Calculated properties

substitutional Sb on Si sites at the (113) twin boundary of C54-TiSi₂, substituting for Si 2.7 Å from the boundary plane, one solute atom per 0.72 nm², with a the shortest axis and c the longest
functional: r²SCAN
remark: not checked against measurements
segregation energy from a substitutional site in bulk TiSi2 (negative if bound): -0.04 eV

Al replacing Ti at the coherent interface between C54-TiSi₂(001) and O-terminated α-quartz SiO₂(0001), substituting on the most open Ti site, one solute atom per 0.59 nm², matched at 1:1 surface cells, rotated by 0.1°, SiO2 strained by -2.9% and -3.4%, with a the shortest axis and c the longest
functional: r²SCAN
remark: not checked against measurements; an idealized interface, with no sites tried inside the SiO2
segregation energy from a substitutional site in bulk TiSi2 (negative if bound): -1.19 eV

Ti substituting for Si at the metastable form of the coincidence interface of C54 TiSi2(001) with N-terminated wurtzite AlN(000-1), substituting on the most compressed Si site, one antisite atom per 0.79 nm², matched at 4:9 surface cells, rotated by 0.1°, AlN strained by 2.5% and 1.9%, with a the shortest axis and c the longest
functional: r²SCAN
remark: not checked against measurements; an idealized interface, with no sites tried inside the AlN; the clean interface may be only metastable
segregation energy from a substitutional site in bulk TiSi2 (negative if bound): 0.35 eV